Relaxed structures from a DFT study of Ce on Al's site in InAl3P4 (P-43m)

They can include metastable forms and reference structures, such as a clean host or a free molecule. Learned potentials proposed many of the starting structures, and made any amorphous part.

A periodic cell (Al35CeIn12P48, charge -1, atomic moments summing to 1.2 μB), relaxed in r2SCAN:
96
Lattice="5.5794 11.1589 5.5794 5.5794 5.5794 -11.1589 -5.5794 11.1589 -5.5794" pbc="T T T"
P 4.1 12.632 -12.626
P 1.459 15.292 -12.628
Al 2.783 13.956 -11.162
In 0.001 16.689 -11.112
Al 2.858 19.538 -11.111
P 3.874 9.906 -9.898
P 1.414 12.669 -9.723
P -1.486 15.268 -9.674
P 4.127 15.279 -9.706
P 1.464 18.199 -9.709
P 7.041 18.188 -9.695
P 4.156 20.873 -9.668
Ce 5.544 8.367 -8.357
Al -2.77 11.16 -8.387
Al 2.708 11.221 -8.381
Al 5.583 13.938 -8.374
Al -0.001 13.972 -8.383
Al 2.795 16.732 -8.378
Al 0.003 19.523 -8.375
Al 5.578 19.516 -8.377
Al 2.79 22.319 -8.366
Al 5.579 25.104 -8.372
P -1.406 12.612 -7.084
P 6.999 20.863 -7.08
P 1.453 9.699 -7.039
P 4.115 12.612 -7.043
P 1.467 15.283 -7.048
P 7.039 15.273 -7.04
P 4.123 18.189 -7.048
P 9.694 18.193 -7.035
P 1.459 20.86 -7.042
P 4.115 23.786 -7.034
P 7.273 9.898 -6.864
P 3.856 6.812 -6.826
In -0.011 5.577 -5.567
Al -2.78 8.362 -5.581
In -0.001 11.155 -5.582
Al -2.715 13.936 -5.633
Al 2.786 13.942 -5.581
Al 8.377 13.946 -5.575
In 0.02 16.734 -5.585
In 5.569 16.72 -5.583
Al 2.8 19.522 -5.59
Al 8.297 19.527 -5.633
In 5.582 22.318 -5.589
Al 2.704 8.351 -5.51
In 5.582 11.194 -5.54
P -3.893 12.425 -4.309
P 1.41 7.014 -4.061
P -1.406 9.66 -4.133
P 4.116 9.694 -4.13
P 1.458 12.611 -4.125
P 7.036 12.643 -4.093
P -1.442 15.287 -4.13
P 4.112 15.272 -4.125
P 9.698 15.287 -4.116
P 1.476 18.191 -4.138
P 7.025 18.181 -4.129
P 4.13 20.859 -4.136
Al 2.786 5.572 -2.775
Al -0.005 8.356 -2.764
Al -2.714 11.095 -2.803
Al 2.777 11.138 -2.793
Al 0.009 13.944 -2.792
Al 5.535 13.918 -2.78
Al 2.793 16.73 -2.796
Al 8.279 16.657 -2.783
Al -2.699 16.799 -2.785
Al 0.047 19.541 -2.815
Al 5.579 19.519 -2.798
P 1.459 4.109 -1.451
P 4.128 7.036 -1.456
P -1.446 12.611 -1.457
P 4.092 12.592 -1.454
P 1.461 15.282 -1.459
P 4.122 18.191 -1.464
P -1.393 18.256 -1.458
P 1.495 20.851 -1.492
P 1.459 9.692 -1.449
P 6.96 15.228 -1.442
In 0.008 5.613 -0.034
Al 2.799 8.364 0.006
In 0.012 11.154 0.005
In 5.579 11.154 -0.003
Al 2.783 13.939 0.006
Al 8.352 13.943 0.004
In 0.005 16.739 0.002
In 0.002 22.269 -0.041
P 1.47 7.032 1.46
P 4.134 9.699 1.455
P 7.032 12.61 1.46
P 4.114 15.276 1.462
P 1.463 18.203 1.455
Al 2.797 11.144 2.785
Al 5.575 13.939 2.79
Al 2.782 16.733 2.784

A periodic cell (Al35CeIn12P48, atomic moments summing to 0.9 μB), relaxed in r2SCAN:
96
Lattice="5.5794 11.1589 5.5794 5.5794 5.5794 -11.1589 -5.5794 11.1589 -5.5794" pbc="T T T"
Al 0 13.949 -13.946
P 4.092 12.631 -12.626
P 1.454 15.297 -12.62
Al 2.782 13.958 -11.161
In -0.011 16.703 -11.119
Al 2.868 19.536 -11.1
P 3.9 9.876 -9.877
P 1.421 12.662 -9.722
P -1.479 15.265 -9.68
P 4.129 15.277 -9.708
P 1.463 18.195 -9.712
P 7.041 18.178 -9.693
P 4.166 20.869 -9.661
Al -2.769 11.153 -8.382
Al 2.713 11.211 -8.381
Al 5.58 13.94 -8.371
Al 0.003 13.968 -8.385
Al 2.79 16.726 -8.376
Al 0 19.519 -8.373
Al 5.584 19.511 -8.366
Al 2.79 22.313 -8.36
Al 8.361 22.307 -8.374
Ce 5.591 8.353 -8.346
P -1.404 12.607 -7.09
P 6.998 20.862 -7.068
P 1.453 9.696 -7.034
P 4.113 12.609 -7.046
P 1.461 15.278 -7.04
P 7.033 15.271 -7.033
P 4.119 18.182 -7.048
P 9.691 18.189 -7.033
P 1.453 20.854 -7.038
P 4.115 23.783 -7.036
P 3.865 6.835 -6.851
P 7.282 9.908 -6.842
In -0.013 5.579 -5.566
In -0.002 11.157 -5.585
Al -2.707 13.931 -5.641
Al 2.785 13.939 -5.582
Al 8.376 13.951 -5.574
In 0.015 16.736 -5.584
In 5.568 16.726 -5.583
Al 2.798 19.519 -5.59
Al 8.299 19.527 -5.629
In 5.577 22.323 -5.587
Al 2.704 8.348 -5.512
In 5.577 11.205 -5.54
P -3.881 12.417 -4.314
P 1.413 7.01 -4.061
P -1.402 9.651 -4.139
P 4.124 9.688 -4.138
P 1.459 12.601 -4.122
P 7.041 12.641 -4.089
P -1.443 15.282 -4.127
P 4.117 15.266 -4.128
P 9.701 15.29 -4.115
P 1.477 18.183 -4.134
P 7.025 18.178 -4.125
P 4.133 20.852 -4.138
Al 2.781 5.563 -2.771
Al -0.006 8.349 -2.762
Al -2.707 11.086 -2.802
Al 2.781 11.129 -2.792
Al 0.008 13.94 -2.791
Al 5.54 13.922 -2.773
Al 2.791 16.72 -2.791
Al 8.273 16.654 -2.776
Al -2.694 16.804 -2.777
Al 0.049 19.542 -2.812
Al 5.579 19.52 -2.792
P 4.125 7.028 -1.458
P -1.45 12.608 -1.457
P 4.091 12.588 -1.455
P 4.122 18.183 -1.466
P -1.39 18.259 -1.452
P 1.491 20.848 -1.479
P 1.45 4.106 -1.435
P 1.455 9.686 -1.445
P 6.965 15.225 -1.43
P 1.454 15.275 -1.449
In -0.004 5.621 -0.033
Al 2.797 8.36 0.005
In 0.009 11.154 0.003
In 5.578 11.157 -0.005
Al 2.782 13.936 0.008
Al 8.356 13.936 0.009
In 0.006 16.743 0.004
Al 2.801 19.513 -0.002
In 0.001 22.275 -0.045
P 1.468 7.026 1.466
P 4.136 9.694 1.453
P 7.032 12.603 1.465
P 4.117 15.269 1.462
P 1.461 18.2 1.461
Al 2.795 11.138 2.79
Al 5.576 13.939 2.796

A periodic cell (Al35CeIn12P48, charge +1), relaxed in r2SCAN:
96
Lattice="5.5794 11.1589 5.5794 5.5794 5.5794 -11.1589 -5.5794 11.1589 -5.5794" pbc="T T T"
P 4.084 12.642 -12.626
P 1.453 15.283 -12.622
In 5.572 5.588 -11.154
Al 2.776 13.962 -11.149
In 0.029 16.68 -11.096
Al 2.877 19.516 -11.099
P 3.887 9.909 -9.926
P 7.039 12.61 -9.68
P 1.39 12.672 -9.715
P -1.487 15.273 -9.678
P 4.126 15.281 -9.704
P 1.468 18.201 -9.702
P 7.036 18.182 -9.691
P 4.153 20.877 -9.666
P 7.038 23.784 -9.699
Al -2.784 11.161 -8.367
Al 2.691 11.239 -8.383
Al 5.578 13.953 -8.367
Al 2.791 16.725 -8.366
Al 0.003 19.519 -8.362
Al 5.569 19.509 -8.37
Al 2.784 22.313 -8.354
Al 8.358 22.314 -8.378
Al 5.572 25.102 -8.367
Al -0.029 13.971 -8.349
Ce 5.366 8.486 -8.238
P 4.121 12.599 -7.053
P 6.982 20.876 -7.076
P 1.462 9.695 -7.036
P -1.448 12.613 -7.039
P 1.456 15.281 -7.032
P 7.033 15.276 -7.03
P 4.113 18.184 -7.035
P 9.689 18.194 -7.035
P 1.452 20.855 -7.03
P 4.104 23.789 -7.035
P 7.257 9.843 -6.904
P 3.869 6.798 -6.826
Al 8.276 19.515 -5.662
Al -2.789 8.37 -5.578
In 0.004 11.165 -5.577
Al 2.785 13.938 -5.582
Al -2.753 13.955 -5.588
Al 8.376 13.954 -5.58
In 5.571 16.728 -5.583
In 0.018 16.752 -5.575
Al 2.794 19.525 -5.577
In 5.558 22.327 -5.585
Al 2.688 8.348 -5.491
In 5.587 11.199 -5.545
P 1.388 7.014 -4.058
P -1.443 9.697 -4.132
P 4.134 9.678 -4.147
P -4.036 12.583 -4.149
P 1.469 12.602 -4.12
P 7.045 12.634 -4.102
P -1.429 15.285 -4.121
P 4.114 15.274 -4.132
P 9.698 15.287 -4.114
P 1.471 18.2 -4.116
P 7.031 18.189 -4.12
P 4.125 20.863 -4.123
Al 2.778 5.578 -2.77
Al -0.029 8.385 -2.765
Al -2.756 11.135 -2.784
Al 2.787 11.13 -2.794
Al 0.018 13.943 -2.785
Al 5.53 13.919 -2.785
Al 8.26 16.634 -2.793
Al 2.789 16.729 -2.787
Al -2.687 16.805 -2.798
Al 5.572 19.526 -2.789
Al 0.035 19.559 -2.794
P 4.122 7.035 -1.454
P -1.441 12.61 -1.456
P 4.093 12.589 -1.455
P 4.117 18.196 -1.46
P 1.451 4.109 -1.446
P 1.459 9.69 -1.447
P 6.957 15.222 -1.431
P 1.459 15.28 -1.447
P -1.402 18.248 -1.447
P 1.467 20.883 -1.443
In 0.03 5.651 -0.061
Al 2.793 8.359 0.009
In 0.012 11.153 0.006
In 5.576 11.159 -0.001
Al 2.779 13.934 0.008
Al 8.348 13.937 0.014
In 0.009 16.743 0.005
In 5.549 16.736 0.012
P 4.128 9.698 1.453
P 7.025 12.606 1.468
P 4.108 15.269 1.464
Al 2.791 11.141 2.789
Al 5.569 13.943 2.792

A periodic cell (Al17CeIn6P24, charge +1), relaxed in r2SCAN with forces of up to 0.13 eV/Å left:
48
Lattice="-5.5794 -5.5794 5.5794 -5.5794 5.5794 5.5794 -5.5794 0 -11.1589" pbc="T T T"
P -7.211 1.294 -6.897
Al -8.318 -2.797 -5.599
In -5.534 -0.039 -5.56
Al -8.453 2.78 -5.542
P -9.588 -4.221 -4.203
P -7.027 -1.452 -4.115
P -9.745 1.439 -4.086
Al -5.579 -2.775 -2.773
Ce -11.261 -2.596 -2.775
Al -2.799 -0.003 -2.792
Al -8.277 0.08 -2.793
Al -11.174 2.804 -2.786
P -7.024 -4.127 -1.459
P -4.133 -1.438 -1.456
P -12.607 1.441 -1.488
P -6.986 1.514 -1.454
P -9.69 4.119 -1.478
P -9.464 -1.287 -1.282
In -5.59 0.001 -0.006
In -0.035 -0.018 -0.014
In -11.16 0.053 0.04
Al -8.364 2.807 -0.01
Al -8.273 -2.805 0.068
P -9.686 -4.12 1.443
P -12.607 -1.485 1.409
P -7.045 4.147 1.442
P -1.474 -1.452 1.466
P -7.02 -1.416 1.5
P -9.703 1.5 1.462
P -4.145 1.456 1.456
Al -11.149 -2.779 2.743
Al -5.631 -2.773 2.823
Al -2.873 -0.059 2.785
Al -13.893 -0.04 2.789
Al -8.38 0.035 2.783
Al -5.6 2.815 2.76
P -7.07 -4.123 4.136
P -9.751 -1.42 4.055
P -7.061 1.515 4.098
P -4.141 4.124 4.11
P -4.159 -1.501 4.161
Al -8.498 -2.8 5.487
In -5.583 0.073 5.505
In -11.161 0.001 5.573
Al -8.392 2.817 5.582
P -7.333 -1.223 6.795
P -9.784 1.53 7.023
Al -8.498 0.103 8.365

A periodic cell (Al35CeIn12P48, charge +1), relaxed in r2SCAN:
96
Lattice="5.5794 11.1589 5.5794 5.5794 5.5794 -11.1589 -5.5794 11.1589 -5.5794" pbc="T T T"
P 4.087 12.644 -12.641
P 1.451 15.294 -12.62
Al 2.78 13.965 -11.159
In 0.014 16.702 -11.11
Al 2.869 19.517 -11.088
P 3.882 9.911 -9.918
P 1.395 12.68 -9.724
P -1.491 15.283 -9.689
P 4.13 15.281 -9.711
P 1.465 18.196 -9.693
P 4.16 20.878 -9.672
Al -2.782 11.166 -8.378
Al 2.682 11.244 -8.381
Al -0.02 13.988 -8.369
Al 5.58 13.951 -8.371
Al 2.796 16.725 -8.365
Al 0.004 19.527 -8.362
Al 5.574 19.514 -8.377
Al 2.788 22.31 -8.359
Al 5.576 25.107 -8.37
Ce 5.483 8.489 -8.325
P -1.432 12.62 -7.068
P 4.112 12.609 -7.052
P 6.98 20.878 -7.076
P 1.456 9.7 -7.04
P 1.457 15.282 -7.033
P 7.03 15.278 -7.031
P 4.112 18.197 -7.045
P 9.686 18.199 -7.045
P 1.449 20.863 -7.03
P 4.107 23.788 -7.043
P 3.909 6.863 -6.879
P 7.262 9.872 -6.873
Al 8.276 19.521 -5.664
Al -2.788 8.37 -5.58
In 0 11.175 -5.582
Al 2.783 13.946 -5.576
Al -2.731 13.954 -5.619
Al 8.373 13.957 -5.578
In 5.56 16.733 -5.59
In 0.015 16.753 -5.585
Al 2.791 19.529 -5.583
In 5.561 22.329 -5.588
Al 2.707 8.364 -5.507
In 5.573 11.213 -5.53
P -3.982 12.529 -4.21
P 1.408 7.024 -4.072
P -1.428 9.691 -4.141
P 4.128 9.691 -4.133
P 1.458 12.613 -4.12
P 7.046 12.641 -4.093
P -1.436 15.288 -4.128
P 4.117 15.277 -4.13
P 9.702 15.293 -4.12
P 1.468 18.198 -4.125
P 7.029 18.192 -4.132
P 4.124 20.866 -4.131
Al 2.779 5.583 -2.776
Al -0.015 8.382 -2.778
Al -2.734 11.117 -2.784
Al 2.78 11.143 -2.792
Al 0.01 13.948 -2.782
Al 5.542 13.935 -2.78
Al 2.79 16.734 -2.792
Al 8.277 16.66 -2.798
Al -2.683 16.813 -2.792
Al 5.571 19.529 -2.799
Al 0.039 19.559 -2.803
P 4.121 7.039 -1.46
P 1.457 9.691 -1.452
P 4.097 12.599 -1.462
P 1.457 15.286 -1.453
P 4.115 18.203 -1.467
P 1.478 20.876 -1.459
P 1.447 4.112 -1.449
P -1.449 12.613 -1.45
P 6.972 15.247 -1.438
P -1.399 18.258 -1.449
In 0.019 5.656 -0.068
Al 2.802 8.371 0.001
In 0.02 11.156 0.005
In 5.577 11.171 -0.003
Al 2.783 13.943 -0.001
Al 8.352 13.946 -0.001
In 0.009 16.745 0
In 5.558 16.75 0.004
P 4.136 9.703 1.449
P 1.469 7.034 1.468
P 1.465 12.611 1.464
P 7.034 12.619 1.463
P 4.115 15.28 1.452
P 1.46 18.205 1.458
Al 2.789 11.14 2.783
Al 5.568 13.948 2.782
Al 2.777 16.731 2.777
In 5.57 11.148 5.554

A periodic cell (Al35CeIn12P48, atomic moments summing to 0.9 μB), relaxed in r2SCAN:
96
Lattice="5.5794 11.1589 5.5794 5.5794 5.5794 -11.1589 -5.5794 11.1589 -5.5794" pbc="T T T"
Al -0.004 13.949 -13.945
P 4.086 12.639 -12.626
P 1.451 15.294 -12.62
Al 2.777 13.962 -11.155
In 5.582 22.323 -11.154
In 0 16.7 -11.11
Al 2.864 19.536 -11.106
P 3.878 9.904 -9.905
P 7.04 12.613 -9.685
P 1.406 12.67 -9.717
P -1.481 15.27 -9.676
P 4.125 15.282 -9.704
P 1.464 18.201 -9.707
P 7.038 18.182 -9.689
P 4.157 20.871 -9.662
P 7.036 23.784 -9.7
Al -2.775 11.156 -8.377
Al 2.703 11.222 -8.381
Al 5.576 13.949 -8.365
Al -0.011 13.972 -8.37
Al 2.786 16.729 -8.371
Al -0.001 19.522 -8.368
Al 5.574 19.511 -8.368
Al 2.787 22.317 -8.358
Al 8.358 22.313 -8.376
Ce 5.52 8.366 -8.339
P -1.42 12.61 -7.074
P 6.989 20.868 -7.076
P 1.449 9.702 -7.029
P 4.111 12.61 -7.045
P 1.456 15.284 -7.034
P 7.034 15.274 -7.03
P 4.116 18.181 -7.042
P 9.688 18.195 -7.031
P 1.454 20.856 -7.035
P 4.109 23.788 -7.033
P 7.267 9.891 -6.861
P 3.846 6.815 -6.822
Al -2.782 8.361 -5.58
In -0.005 11.162 -5.577
Al -2.719 13.943 -5.623
Al 2.782 13.941 -5.581
Al 8.376 13.953 -5.574
In 0.014 16.747 -5.579
In 5.569 16.726 -5.582
Al 2.797 19.523 -5.586
Al 8.285 19.53 -5.639
In 5.571 22.327 -5.587
Al 2.692 8.351 -5.501
In 5.578 11.204 -5.541
P -3.913 12.456 -4.276
P 1.398 7.014 -4.054
P -1.417 9.665 -4.133
P 4.125 9.687 -4.139
P 1.464 12.601 -4.12
P 7.04 12.642 -4.091
P -1.436 15.286 -4.122
P 4.114 15.271 -4.129
P 9.697 15.291 -4.11
P 1.477 18.19 -4.127
P 7.023 18.183 -4.121
P 4.131 20.858 -4.133
Al 2.777 5.571 -2.77
Al -0.017 8.364 -2.759
Al -2.72 11.103 -2.793
Al 2.783 11.128 -2.79
Al 0.011 13.941 -2.789
Al 5.532 13.92 -2.777
Al 2.789 16.724 -2.787
Al 8.266 16.65 -2.773
Al -2.7 16.802 -2.782
Al 0.042 19.547 -2.807
Al 5.576 19.525 -2.788
P 4.122 7.034 -1.456
P -1.445 12.61 -1.453
P 4.088 12.59 -1.453
P 4.12 18.186 -1.462
P -1.397 18.255 -1.452
P 1.481 20.857 -1.471
P 1.449 4.11 -1.439
P 1.455 9.69 -1.441
P 6.957 15.22 -1.429
P 1.453 15.277 -1.447
In 0.005 5.635 -0.041
Al 2.793 8.36 0.01
In 0.009 11.156 0.007
In 5.575 11.157 -0.005
Al 2.779 13.937 0.01
Al 8.351 13.938 0.015
In 5.56 16.737 0.016
In -0.003 22.288 -0.03
P 4.131 9.698 1.454
P 7.026 12.602 1.466
P 4.112 15.269 1.465
Al 2.794 11.142 2.793
Al 5.573 13.941 2.796

A periodic cell (Al17CeIn6P24, charge +1), relaxed in HSE06 with forces of up to 0.21 eV/Å left:
48
Lattice="-5.5794 -5.5794 5.5794 -5.5794 5.5794 5.5794 -5.5794 0 -11.1589" pbc="T T T"
P -7.047 -1.444 -9.684
P -9.748 -1.501 -6.988
P -7.239 1.262 -6.848
Al -8.317 -2.788 -5.594
In -5.533 -0.052 -5.523
Al -8.457 2.792 -5.511
P -9.584 -4.221 -4.189
P -7.031 -1.463 -4.094
P -9.746 1.445 -4.071
Al -5.574 -2.787 -2.762
Ce -11.266 -2.728 -2.752
Al -2.79 -0.005 -2.784
Al -8.283 0.079 -2.785
Al -11.176 2.805 -2.772
P -12.603 1.45 -1.463
P -9.696 4.125 -1.461
P -7.022 -4.131 -1.444
P -4.123 -1.446 -1.448
P -6.985 1.505 -1.44
P -9.496 -1.316 -1.313
In -11.156 0.043 0.039
In -5.576 -0.001 -0.002
Al -8.363 2.803 0.001
Al -8.278 -2.8 0.071
P -12.594 -1.483 1.428
P -9.682 -4.121 1.454
P -7.011 -1.417 1.498
P -9.698 1.487 1.467
P -4.137 1.459 1.463
P -7.037 4.14 1.451
Al -11.141 -2.782 2.765
Al -5.622 -2.784 2.822
Al -2.887 -0.072 2.791
Al -13.883 -0.048 2.805
Al -8.373 0.026 2.791
Al -5.596 2.807 2.777
P -7.06 -4.128 4.144
P -9.737 -1.423 4.08
P -7.054 1.5 4.114
P -4.132 4.123 4.121
Al -8.47 -2.796 5.508
In -5.575 0.069 5.529
In -11.154 -0.001 5.587
Al -8.382 2.81 5.594
In -5.605 5.559 5.568
P -7.273 -1.255 6.848
P -9.765 1.513 7.034
Al -8.47 0.094 8.383

A periodic cell (Al17CeIn6P24, net moment 1 μB), relaxed in HSE06:
48
Lattice="-5.5794 -5.5794 5.5794 -5.5794 5.5794 5.5794 -5.5794 0 -11.1589" pbc="T T T"
P -9.748 -1.524 -6.985
P -7.263 1.232 -6.852
Al -8.298 -2.821 -5.608
In -5.563 -0.061 -5.544
Al -8.451 2.754 -5.54
P -9.503 -4.317 -4.279
P -7.028 -1.483 -4.089
P -9.741 1.434 -4.077
Al -5.576 -2.791 -2.754
Ce -11.185 -2.734 -2.771
Al -2.791 -0.016 -2.792
Al -8.274 0.074 -2.775
Al -11.165 2.793 -2.787
P -7.026 -4.143 -1.451
P -12.586 1.435 -1.494
P -6.964 1.518 -1.456
P -9.691 4.119 -1.471
P -4.127 -1.449 -1.444
P -9.435 -1.257 -1.254
In -11.142 0.047 0.037
In -5.587 -0.004 0
Al -8.358 2.8 -0.011
Al -8.273 -2.789 0.065
P -9.675 -4.142 1.433
P -12.576 -1.515 1.4
P -7.03 4.134 1.44
P -1.466 -1.455 1.468
P -7.003 -1.429 1.515
P -4.13 1.439 1.453
P -9.697 1.503 1.475
Al -11.121 -2.79 2.738
Al -5.624 -2.794 2.837
Al -13.864 -0.074 2.773
Al -2.882 -0.084 2.805
Al -8.368 0.033 2.788
Al -5.584 2.793 2.755
P -7.067 -4.145 4.143
P -9.733 -1.431 4.058
P -7.04 1.505 4.102
P -4.128 4.098 4.092
Al -8.465 -2.789 5.511
In -5.589 0.048 5.534
In -5.59 5.529 5.545
In -11.145 -0.006 5.574
Al -8.378 2.801 5.59
P -7.304 -1.248 6.819
P -9.774 1.518 7.033
Al -8.463 0.074 8.351

A periodic cell (Al17CeIn6P24, charge -1, net moment 2 μB), relaxed in HSE06:
48
Lattice="-5.5794 -5.5794 5.5794 -5.5794 5.5794 5.5794 -5.5794 0 -11.1589" pbc="T T T"
P -9.748 -1.53 -6.984
P -7.291 1.224 -6.835
Al -8.288 -2.809 -5.606
In -5.565 -0.063 -5.547
Al -8.456 2.772 -5.543
P -9.473 -4.294 -4.261
P -7.024 -1.481 -4.085
P -9.741 1.441 -4.076
Ce -11.232 -2.758 -2.774
Al -5.571 -2.792 -2.756
Al -2.791 -0.012 -2.796
Al -8.28 0.063 -2.779
Al -11.167 2.797 -2.791
P -12.58 1.44 -1.494
P -6.971 1.52 -1.46
P -9.691 4.124 -1.476
P -7.021 -4.141 -1.447
P -4.123 -1.448 -1.443
P -9.43 -1.29 -1.281
In -11.139 0.011 0.007
In -5.593 0.003 -0.003
Al -8.36 2.803 -0.013
Al -8.265 -2.787 0.069
P -9.677 -4.139 1.433
P -12.574 -1.522 1.399
P -7.03 4.133 1.44
P -7.002 -1.422 1.519
P -1.466 -1.45 1.464
P -4.132 1.439 1.452
P -9.707 1.493 1.459
Al -11.12 -2.787 2.744
Al -5.625 -2.797 2.834
Al -13.851 -0.08 2.776
Al -2.882 -0.085 2.801
Al -8.371 0.044 2.785
Al -5.584 2.789 2.759
P -7.064 -4.148 4.141
P -9.731 -1.428 4.058
P -7.037 1.497 4.107
P -4.135 4.112 4.095
Al -8.463 -2.8 5.509
In -5.583 0.038 5.549
In -11.14 0 5.576
Al -8.373 2.793 5.592
In -5.577 5.557 5.572
P -7.322 -1.243 6.813
P -9.771 1.521 7.037
Al -8.454 0.079 8.357

A periodic cell (Al17CeIn6P24, charge -3, net moment 2 μB), relaxed in HSE06 with forces of up to 0.11 eV/Å left:
48
Lattice="-5.5794 -5.5794 5.5794 -5.5794 5.5794 5.5794 -5.5794 0 -11.1589" pbc="T T T"
P -7.046 -1.459 -9.66
P -9.725 -1.539 -6.979
P -7.32 1.326 -6.917
In -5.56 0.045 -5.659
Al -8.249 -2.799 -5.621
In -11.186 -0.065 -5.543
Al -8.482 2.773 -5.543
P -9.442 -4.312 -4.34
P -6.972 -1.445 -4.125
P -9.744 1.419 -4.087
Al -5.568 -2.79 -2.753
Al -2.802 -0.027 -2.77
Al -8.26 0.081 -2.804
Al -11.145 2.77 -2.788
Ce -10.952 -2.78 -2.628
P -12.577 1.426 -1.518
P -6.959 1.527 -1.457
P -9.684 4.11 -1.478
P -7.027 -4.15 -1.449
P -4.122 -1.464 -1.419
P -9.318 -1.174 -1.159
In -5.626 -0.023 0
In -11.155 0.051 0.028
Al -8.373 2.776 -0.014
Al -8.271 -2.83 0.089
P -12.573 -1.529 1.4
P -9.687 -4.155 1.46
P -6.991 -1.46 1.549
P -4.166 1.432 1.45
P -9.691 1.49 1.494
P -7.051 4.118 1.453
Al -11.111 -2.788 2.758
Al -5.596 -2.815 2.848
Al -13.876 -0.068 2.767
Al -2.902 -0.075 2.799
Al -8.352 0.029 2.808
Al -5.608 2.772 2.777
P -7.074 -4.143 4.143
P -9.727 -1.426 4.072
P -4.161 4.102 4.101
P -7.026 1.461 4.157
Al -8.471 -2.802 5.53
In -11.147 -0.013 5.588
Al -8.366 2.788 5.611
In -5.615 5.545 5.577
P -7.238 -1.431 6.945
P -9.743 1.483 7.049
Al -8.428 0.005 8.35

A periodic cell (Al17CeIn6P24, charge -2, net moment 1 μB), relaxed in HSE06 with forces of up to 0.24 eV/Å left:
48
Lattice="-5.5794 -5.5794 5.5794 -5.5794 5.5794 5.5794 -5.5794 0 -11.1589" pbc="T T T"
P -7.028 -1.449 -9.689
P -9.737 -1.546 -6.997
P -7.365 1.171 -6.758
In -11.144 -5.568 -5.565
Al -8.283 -2.808 -5.59
In -5.526 -0.048 -5.564
Al -8.481 2.774 -5.51
P -9.532 -4.2 -4.214
P -6.989 -1.481 -4.088
P -9.755 1.436 -4.05
Al -8.277 0.05 -2.785
Al -2.782 -0.018 -2.798
Al -11.178 2.781 -2.767
Ce -11.392 -2.763 -2.704
P -4.108 -1.459 -1.451
P -12.594 1.425 -1.478
P -6.969 1.505 -1.461
P -9.677 4.12 -1.49
P -7.006 -4.147 -1.444
P -9.44 -1.338 -1.32
In -11.109 0.007 -0.012
In -5.573 -0.006 -0.01
Al -8.356 2.795 -0.024
Al -8.266 -2.795 0.054
P -9.671 -4.131 1.443
P -12.592 -1.487 1.396
P -7.027 4.138 1.426
P -6.997 -1.421 1.507
P -9.686 1.484 1.453
P -4.127 1.451 1.455
Al -11.143 -2.782 2.727
Al -5.625 -2.795 2.825
Al -2.883 -0.094 2.792
Al -13.88 -0.027 2.765
Al -8.356 0.036 2.787
Al -11.136 2.77 2.818
Al -5.584 2.81 2.759
P -9.734 -1.443 4.037
P -7.058 -4.148 4.134
P -7.026 1.505 4.101
P -4.13 4.12 4.11
Al -8.456 -2.795 5.497
In -5.55 0.034 5.532
In -11.114 -0.008 5.57
Al -8.353 2.802 5.591
P -7.314 -1.233 6.772
P -9.758 1.523 7.035
Al -8.443 0.064 8.346

A periodic cell (Al17CeIn6P24, charge +2, net moment 1 μB), relaxed in HSE06:
48
Lattice="-5.5794 -5.5794 5.5794 -5.5794 5.5794 5.5794 -5.5794 0 -11.1589" pbc="T T T"
Al -8.382 -0.038 -8.354
P -9.675 -1.53 -7.021
P -7.116 1.411 -7.004
Al -8.337 -2.86 -5.561
In -5.565 -0.004 -5.617
Al -8.438 2.714 -5.554
In -11.162 -5.55 -5.511
P -9.694 -4.088 -4.085
P -6.995 -1.483 -4.148
P -9.748 1.386 -4.062
P -12.611 4.114 -4.096
Al -5.595 2.776 -2.851
Al -8.227 0.036 -2.827
Al -2.789 -0.043 -2.789
Al -11.176 2.778 -2.77
Al -5.579 -2.79 -2.748
Ce -11.246 -2.14 -2.701
P -7.034 -4.15 -1.451
P -12.599 1.376 -1.482
P -9.704 4.11 -1.473
P -4.112 -1.474 -1.444
P -6.985 1.473 -1.426
P -9.311 -1.21 -1.091
In -5.565 -0.027 0.004
Al -8.367 2.804 -0.025
Al -8.223 -2.888 0.148
In -11.193 0.053 0.136
P -12.669 -1.498 1.44
P -9.703 -4.166 1.462
P -6.976 -1.423 1.532
P -4.123 1.434 1.466
P -9.676 1.502 1.48
P -7.035 4.095 1.46
Al -5.607 -2.804 2.849
Al -13.972 0.004 2.782
Al -8.374 0.006 2.79
Al -5.575 2.778 2.781
P -9.776 -1.44 4.031
P -7.049 -4.175 4.123
P -7.074 1.469 4.139
P -4.168 4.103 4.169
Al -8.527 -2.889 5.421
In -5.519 0.01 5.489
In -11.169 -0.037 5.568
Al -8.37 2.806 5.623
P -7.463 -1.194 6.67
P -9.784 1.493 7.01
Al -8.551 0.07 8.405

A periodic cell (Al17CeIn6P24, charge +1), relaxed in DD-RSH-CAM with forces of up to 0.17 eV/Å left:
48
Lattice="-5.5794 -5.5794 5.5794 -5.5794 5.5794 5.5794 -5.5794 0 -11.1589" pbc="T T T"
P -7.054 -1.448 -9.679
P -7.215 1.305 -6.887
Al -8.309 -2.78 -5.61
In -5.544 -0.041 -5.527
Al -8.449 2.795 -5.52
P -9.555 -4.247 -4.22
P -7.04 -1.462 -4.093
P -9.739 1.454 -4.077
Al -5.577 -2.783 -2.763
Ce -11.214 -2.748 -2.768
Al -2.794 -0.003 -2.78
Al -8.294 0.079 -2.785
Al -11.172 2.806 -2.776
P -12.604 1.453 -1.474
P -9.698 4.125 -1.459
P -7.031 -4.122 -1.447
P -4.128 -1.446 -1.447
P -6.995 1.506 -1.441
P -9.518 -1.325 -1.324
In -11.163 0.048 0.043
In -5.584 0.001 0.002
Al -8.363 2.807 0.006
Al -8.292 -2.798 0.069
P -12.593 -1.489 1.432
P -9.685 -4.118 1.462
P -7.023 -1.421 1.5
P -9.697 1.494 1.473
P -4.142 1.458 1.468
P -7.041 4.138 1.462
Al -11.14 -2.783 2.774
Al -5.622 -2.78 2.82
Al -13.876 -0.057 2.812
Al -2.881 -0.059 2.792
Al -8.378 0.028 2.795
Al -5.598 2.803 2.781
P -7.066 -4.117 4.142
P -9.733 -1.425 4.088
P -7.059 1.499 4.118
P -4.132 4.12 4.117
P -4.166 -1.495 4.166
Al -8.467 -2.795 5.524
In -5.583 0.062 5.543
In -11.16 0.002 5.591
Al -8.386 2.811 5.594
In -5.62 5.549 5.555
P -7.245 -1.296 6.893
P -9.761 1.514 7.04
Al -8.465 0.085 8.381
